Calculated properties

vdW-DF-cx gives Tl2PdF3Br (Amm2) (+4.5% shear strain between [001] and [100]) an electron effective mass of 0.92 m₀.

r²SCAN gives SrAl2PbO6 (R32) (remark: doubtful: the gap is so narrow that the bands may be inverted) an electron effective mass of 0.26 m₀.